compound	symmetry	system	functional	remark	result
a layer of atomic N on the Co/Si-terminated CoSi(100) surface	-	10.3 N atoms/nm²	RPBE on rescaled rev-vdW-DF2 geometries	the same calculation in rev-vdW-DF2 missed its lab check on pure metals; the clean slab may be magnetic; metastable, as a structure with another adatom moved lies over 1 eV lower	average binding energy per N with μ_N = E(NH3, g) − (3/2) E(H2, g), negative if exothermic 1.50 eV
aqueous PAA oxidation of the Si-C bond of Si(OH)2F-CH2SiH3, cluster model of SiC or SiCO	-	extra explicit H2O: 3, etchant: 1 mol/L, path: alternative to lowest found, mechanism: multistep oxidation	PBE0-D3(BJ)/SMD//B3LYP-D4	this method missed its lab check	Gibbs free energy barrier at 25 °C (largest rise from the reactants or any preceding minimum) 131.8 kJ/mol
EtSH adsorbed on fluorinated α-Al2O3(1-102), with 8.2 terminal F and 8.2 bridging F per nm²	-	coverage 0.82 per nm², intact	r2SCAN+rVV10	not checked against measurements; the surface is metastable, as it has a lower form; a bond of the surface opens	adsorption energy, negative when adsorption is favourable -0.80 eV
amorphous In-Ga-Zn oxide (In:Ga:Zn = 1:3:2)	-	O atom (neighbours Ga at 1.83 Å (which has 4 O), Ga at 1.85 Å (4 O), Zn at 1.96 Å (4 O)), defect-free, quenched sample 7, 1 eV broadening, energy scale calibrated to ZnO's measured peak	LAK with a full core hole on r2SCAN geometries	not checked against measurements; a learned potential made the glass	O K-edge XANES peak height (absolute cross section, peak 1 of 2) 1.24 Mb; peak absorption cross section at the oxygen K edge (2nd peak out of 2) 0.91 Mb
the reaction Ru(chd)(CO)3* → Ru(cyclo[CH2CHCHCHCHCH])(CO)3* + H* on Al-terminated RuAl(100) precovered with 6.2 CH3 per nm²	-	1.61 nm² cell, chd: 1,3-cyclohexadiene	harmonic transition-state theory on r2SCAN+rVV10//rev-vdW-DF2	the same calculation in rev-vdW-DF2 missed its lab check on clean surfaces' barriers; the barrier may be too high, as the path starts above the reactants' lowest state; may be too fast, as any rise to the separated fragments isn't counted	log10 of the forward rate constant in s⁻¹ at 200 °C -11.8; log10 of the forward rate constant in s⁻¹ at 300 °C -7.9; log10 of the forward rate constant in s⁻¹ at 400 °C -5.1; log10 of the reactive sticking probability at 300 °C, assuming no blocking by the layer -19.1
dissociation of adsorbed CH3CH2I into adsorbed CH3CHI and H on Rh(111) with 1.9 preadsorbed Cp ligands per nm²	-	in-plane cell area 1.57 nm²	harmonic transition-state theory on rev-vdW-DF2	this method missed its lab check on clean surfaces' barriers; any barrier to entering the layer is left out; only an estimate, as no saddle converged; may be too fast, as any rise to the separated fragments isn't counted; a reactant or product has no intact minimum; further bonds break past the saddle	log10 of the reactive sticking probability at 300 °C, assuming no blocking by the layer 0.0
Si–N bond scission by aqueous HF/H3PO4 in the SiN_x model cluster Si(NHSiH3)(NH2)2-NH2	-	3 additional explicit water molecules, 1 M preassociated etchant, associative pathway	ωB97M-V/SMD//B3LYP-D4	this method missed its lab check	G_rel of TS4 (Si-O scission, H transfer, T = 25 °C, isolated reactants as zero) -29.1 kJ/mol; G_rel of the 4th intermediate (adduct, 25 °C, separated reactants as reference) -88.1 kJ/mol; G(TS5, Si–N cleavage) − G(separated reactants) at 25 °C -54.7 kJ/mol; Gibbs free energy change from the separated reactants to the product complex at 25 °C -127.8 kJ/mol
the reaction Zr(CH3O)* → Zr* + CH3O* on Si-terminated ZrSi2(021) (axes c < a < b)	-	-	harmonic transition-state theory on r2SCAN+rVV10//rev-vdW-DF2	the same calculation in rev-vdW-DF2 missed its lab check on barriers; a much lower path may exist	log10 of the forward rate constant in s⁻¹ at 200 °C -7.0; log10 of the forward rate constant in s⁻¹ at 300 °C -3.8; log10 of the forward rate constant in s⁻¹ at 400 °C -1.5; common logarithm of the rate constant of the back reaction in s⁻¹ per site, at 300 °C and unit coverages 0.9
hydrogen-passivated silicon (110) surface outside the reaction site	-	reaction SiH3Cl(g) → SiH3* + Cl* (dissociative adsorption) at two top atoms that face each other across a trough (bare Si and bare Si), A = 1.25 nm² per surface cell	rev-vdW-DF2//r2SCAN+rVV10	r2SCAN+rVV10 missed its lab check on barriers	surface reaction barrier from the adsorbed reactant, E_act 0.22 eV; E_TS − E(separated reactants) -0.02 eV; backward reaction barrier 2.33 eV; ΔE‡_overall, largest rise from any state to a subsequent one 0.22 eV
one additional B atom incorporated in an amorphous TiSi matrix	-	mean of the supercells, without zero-point correction	RPBE on rescaled r2SCAN geometries	not checked against measurements; a learned potential made the glass	solution energy at the most stable site per atom, relative to α-rhombohedral B -0.65 eV
amorphous Ga-Zn oxide (Ga:Zn = 1:2)	-	Ga atom (bonded to 4 O; 2.85 Å from the defect) at interstitial H (charge +1; as a hydroxyl; nearest metals Ga at 2.4 Å, Zn at 2.5 Å, Zn at 2.6 Å, Zn at 2.8 Å and Ga at 2.9 Å)	LAK on r2SCAN geometries	such values missed their lab check; a learned potential made the glass; includes a lasting rearrangement of the glass	⁷¹Ga C_Q 9.8 MHz
cubic Y2O3	Ia-3	N on O's site, net spin 1 μB at charge +2 and 0 μB at charge +1	HISS	one charge is never the lowest (negative U); the spin is unsure	ΔQ in the one-dimensional configuration coordinate diagram (+2/+1) 2.24 amu^½ Å; largest atomic displacement between the +2 and +1 charge states 0.11 Å
MoF6 adsorbed on Si0.5Ge0.5(100), with OH on each dimer's Si and H on its Ge, on alternate sides of the row	-	coverage 0.82 per nm², intact	r2SCAN+rVV10	the gap nearly closes, so it's sensitive to the cell and method; one random arrangement of the alloy; at best metastable, as a reacted form is lower in r2SCAN+rVV10	sum of the net atomic Bader charges over the adsorbate -0.77 e; adsorption-induced vacuum level shift 1.58 eV; absolute net spin population of the adsorbate from Hirshfeld analysis 0.79 μB
baddeleyite-type hafnium oxide	-	Zr substituting for Hf complexed with interstitial O, charge +1, spin 1/2, about C1 symmetry, nucleus: Zr with 8 O at 2.10 to 2.29 Å, part of the defect, 2.18 Å from the atom with the most spin	PBEsol on HSE06 geometries	this charge is never the stable one; the isotropic part is numerically unsure by about 3 MHz; the isotropic part lacks core polarization	⁹¹Zr isotropic hyperfine coupling constant 7.31 MHz
a 6-atom Au cluster on monolayer 1T-SnS2	-	lowest form found, unreacted with the surface	r2SCAN+rVV10	this method missed its lab check	energy per atom relative to the bulk metal 1.28 eV; average binding energy per atom of the supported cluster, free-atom reference (positive = bound) 2.54 eV; E_frag (4 + 2 atoms, fragments adsorbed) 1.77 eV; E_frag (3 + 3 atoms, fragments adsorbed) 1.06 eV
amorphous SiO2 with a surface OH density of 4.1 nm⁻²	-	reaction O-H* + O-B(NMe2)2* → (O)2B(NMe2)* + HNMe2 (later ligand exchange; following O-H* + B(NMe2)3 → O-B(NMe2)2* + HNMe2; the grafted B is bonded to one O of the surface), in-plane supercell area of 1.45 nm²	HSE06-D3(BJ)//r2SCAN+rVV10 with a ωB97M-V cluster correction	r2SCAN+rVV10 missed its lab check on barriers; one patch of a glass that a learned potential made	reaction barrier 0.61 eV; E_a,rev (from adsorbed products) 0.94 eV
near-interface As dangling bond back-bonded to one Al, one Ga and one In in Al2O3/As-terminated In0.5Ga0.5As(001)	-	1.0 Å into the In0.5Ga0.5As from interface 2, the lower As-terminated (001) face of In0.5Ga0.5As against Al2O3, total charge 0, reaction: As-H + HCl → As-Cl + H2	HISS	one path at one site in one model; an end point may not be fully relaxed; the path dips below its end; not checked against measurements	E_FS relative to isolated neutral passivated site + HCl(g) 0.90 eV
adlayer of acac on Al/Cu-terminated θ-CuAl2(101)	-	1.88 nm² cell, acac: acetylacetonate	optB88-vdW//rev-vdW-DF2	not checked against measurements; the surface itself rearranges; at best metastable in rev-vdW-DF2	integral formation energy per adsorbate at 3.7 nm⁻² coverage, vs. CH4(g), H2O(g) and H2(g) 3.50 eV
interstitial B atom beneath the tetragonal WSi2(112) surface with Si termination	-	1.2 × 10¹⁴ B atoms/cm², most stable position in the 2.15–4.3 Å depth range	BEEF-vdW on rescaled rev-vdW-DF2 geometries	the same calculation in rev-vdW-DF2 missed its lab check on pure metals; reference state: metastable, as a structure with a displaced host atom lies lower	energy relative to the adsorbed state B* -0.34 eV
P42/nmc tetragonal HfO2, Tm on 6.25% of cation sites, compensating O vacancies on 1.56% of O sites	-	fully relaxed, single Hf30Tm2O63 SQS	r2SCAN+rVV10	this method missed its lab check	ΔE relative to the polar Pca2_1 phase 42.2 meV per formula unit
Ge	Fd-3m	ordered alloy with Al on 1 of 16 Ge sites, neutral Ge15Al cell of symmetry F-43m, in shear on (111) along [11-2], other stresses relaxed	r²SCAN	-	volumetric strain at a shear strain of 21% -0.7 %; volumetric strain at a shear strain of 24.5% -1.1 %; volumetric strain at a shear strain of 28% -1.6 %; volumetric strain at a shear strain of 31.5% -2.2 %; volumetric strain at a shear strain of 35% -2.9 %
the aqueous cleavage of the Ti-O bond of Ti(OH)3-OTi(OH)3 (a cluster model of TiO2) by acid hydrolysis with H3O⁺	-	2 further explicit waters, etchant at 1 mol/L, hydrolysis	LC-ωPBE-D3(BJ)/SMD//B3LYP-D4	this method missed its lab check; the change with temperature is unreliable; the metal has fewer neighbors than in many solids, so may react far more easily than its film; the metal may hold too few waters; ωB97M-V's barriers on metals are below measured ones; forms with a further bridge, which can be much lower, were left out	base-10 logarithm of the per-bond Eyring rate in s⁻¹ at 80 °C and an etchant concentration of 1 mol L⁻¹ 7.8; base-10 logarithm of the per-bond Eyring rate in s⁻¹ at 160 °C and an etchant concentration of 1 mol L⁻¹ 8.5
amorphous In-Ga oxide (In:Ga = 1:2)	-	Ga atom (bonded to 5 O; 2.55 Å from the defect) at interstitial H (charge -1; as H on metal; nearest metals Ga at 1.5 Å, Ga at 2.5 Å, Ga at 3.0 Å, Ga at 3.1 Å and Ga at 3.3 Å)	LAK on r2SCAN geometries	such values missed their lab check; a learned potential made the glass; usually not the lowest form at this charge	⁷¹Ga C_Q 20.5 MHz
gallium zinc oxide (amorphous, 5 Ga per 1 Zn)	-	O atom (bonded to 3 Ga; 2.30 Å from the defect) at interstitial H (charge +1; as a hydroxyl; nearest metals Ga at 2.3 Å, Ga at 2.3 Å, Ga at 2.5 Å, Ga at 3.3 Å and Ga at 3.3 Å)	LAK on r2SCAN geometries	such values missed their lab check; a learned potential made the glass	nuclear quadrupole coupling constant C_Q of ¹⁷O 4.81 MHz
SiCl3N(CH3)2* → N(CH3)2* + SiCl3* on the Ni/Si-terminated NiSi(010) surface (b < a < c)	-	-	harmonic transition-state theory on RPBE//rev-vdW-DF2	a lower path, on which other bonds change too, may exist; only an estimate, as no saddle converged; the reactant is unbound in this method, so this means little	log10 of the forward rate constant in s⁻¹ at 200 °C 4.1; log10 of the forward rate constant in s⁻¹ at 300 °C 5.4; log10 of the forward rate constant in s⁻¹ at 400 °C 6.2
a shorted capacitor of wurtzite Ga0.67Sc0.33N (0001) between Al-ended IrAl(001) electrodes	-	8 cation planes thick, ordered alloy with zigzag chains of the rarer cation, CsCl-type IrAl strained to fit the film, abrupt single-domain model, planes counted from the interface that the polarization points away from	r2SCAN+rVV10	not checked against measurements	LDOS at E_F (cation plane 1) 0.057 per eV per cation; LDOS at E_F (cation plane 2) 0.0033 per eV per cation; LDOS at E_F (cation plane 3) 0.0010 per eV per cation; LDOS at E_F (cation plane 4) 0.00020 per eV per cation; LDOS at E_F (cation plane 5) 0.00014 per eV per cation; LDOS at E_F (cation plane 6) 0.0011 per eV per cation
P at the Σ13 (431)[-111] STGB in fcc Cu	-	areal solute density 1/0.98 nm⁻²	RPBE	the same calculation in r2SCAN missed its lab check	segregation energy at the most stable site, relative to a substitutional site in bulk Cu (negative = favorable segregation) -0.77 eV
Si-O bond-breaking step in wet etching of low-k SiCOH (modeled by the Si(CH3)(OH)2-OSiH3 cluster) by H3PO4 in water	-	4 additional explicit H₂O, etchant at 1 mol L⁻¹, alternative pathway (associative) rather than the lowest found	LC-ωPBE-D3(BJ)/SMD//B3LYP-D4	this method missed its lab check	Gibbs free energy barrier at 25 °C (largest rise from the reactants or any preceding minimum) 83.2 kJ/mol
interstitial H near the orthorhombic HfO2(100)/amorphous SiO2 interface	-	0.9 Å from interface 1 in a-SiO2, bonded to 1 O for q = +1 and to 1 Si for q = -1	r²SCAN	one site in one model; the same calculation in HSE06 missed its lab check	ε(+1/-1) − E_VBM (orthorhombic HfO2) 3.13 eV
MeOH adsorbed on hydroxylated monoclinic ZrO2(-111), with 2.3 terminal OH, 2.3 bridging OH and 2.3 H2O per nm²	-	not dissociated, surface concentration 0.75E14 cm-2	r2SCAN+rVV10	not checked against measurements	adsorption energy, negative when adsorption is favourable -1.18 eV
indium zinc oxide (amorphous, 1 In per 5 Zn)	-	O atom (bonded to 1 In and 3 Zn; 2.79 Å from the defect) at an O vacancy with one H 4.0 Å away (charge -1; as H on metal; the missing O was bonded to 4 Zn; the metals nearest to the vacant site are In at 1.9 Å, Zn at 2.0 Å, Zn at 2.0 Å, Zn at 2.0 Å and In at 3.2 Å)	r²SCAN	not checked against measurements; a learned potential made the glass; it may ionize in a larger cell; metals trap two of the electrons, and in HSE06 such forms are almost never as stable as charge +1; without the cell's charged background, about 0.2 eV higher per unit of positive charge; with the core hole its sign may differ	ΔE_B(O 1s, initial state) with respect to the pristine-film O average -0.35 eV; initial-state ΔBE(O 1s) vs. the same atom without the defect -0.04 eV
HF2⁻-induced rupture of the Si–O linkage of Si(OH)3-OH in aqueous medium	-	6 additional explicit water molecules, 1 M etchant, associative mechanism	PBE0-D3(BJ)/SMD//B3LYP-D4	this method missed its lab check; in ωB97M-V/SMD it lies below a neighboring minimum, so is no barrier from that side	relative free energy of the second transition structure (H transfer) at 25 °C, with the sum of the isolated reactants set to zero 34.0 kJ/mol